Calculated properties

1. AlCuW (P3112): OFR2 average DOS within approximately ±0.2 eV of the Fermi level 0.608 states/eV per atom
2. TiZn (101) (P4/mmm), d_slab = 4.5 Å: HSE06 average DOS within approximately ±0.2 eV of the Fermi level 1.139 states/eV per atom
3. HfPdSi2 (010) (Pmc21), d_slab = 20.9 Å: PBEsol average DOS within approximately ±0.2 eV of the Fermi level 0.570 states/eV per atom
4. Ba3Pd2Ga2 (Immm), (100) surface, 10.9 Å film: WC average DOS within approximately ±0.2 eV of the Fermi level 0.672 states/eV per atom
5. GeV5 (100) (Cmmm), d_slab = 10.3 Å: SG4 average DOS within approximately ±0.2 eV of the Fermi level 1.105 states/eV per atom
6. Rh3Sn (100) (I4/mmm), d_slab = 7.9 Å: WC average DOS within approximately ±0.2 eV of the Fermi level 1.029 states/eV per atom
7. Au2Bi2Ge (010) (P-1), d_slab = 6.0 Å: vdW-DF3-opt1 (remark: doubtful) average DOS within approximately ±0.2 eV of the Fermi level 0.509 states/eV per atom
8. ordered Hf0.5Ti0.5NbGe (I4mm): mBEEF average DOS within approximately ±0.2 eV of the Fermi level 0.502 states/eV per atom
9. Pd4AuIn (C2/m), (100) surface, 8.4 Å film: MGGAC average DOS within approximately ±0.2 eV of the Fermi level 0.549 states/eV per atom
10. C4TiVZr2 (R3m): r2SCAN average DOS within approximately ±0.2 eV of the Fermi level 0.301 states/eV per atom
11. Mg4Pt2InAl (P-6m2), (11-20) surface, 4.5 Å film: PBEsol average DOS within approximately ±0.2 eV of the Fermi level 0.637 states/eV per atom
12. Au8Ag (I4/mmm), (110) surface, 12.2 Å film: MS0 average DOS within approximately ±0.2 eV of the Fermi level 0.324 states/eV per atom